First-principles data

At the ωB97M-V/SMD//B3LYP-D4 level, the first transition state in the aqueous cleavage of the Ge-Ge bond of Ge(OH)2-Ge on an edge of a ten-atom cage cut from germanium and capped with H, as on a (100) face (a cluster model of germanium) by F⁻ (3 further explicit waters, etchant at 1 mol/L, associative path; at this point: Ge-F forms) shows a WBI of the Ge–Ge bond to the leaving group of 0.85, an IAO charge on the central Ge atom of 1.03 e, a leaving Ge atom charge (IAO) of -0.06 e and a Wiberg bond order of the Ge–F bond being formed of 0.21.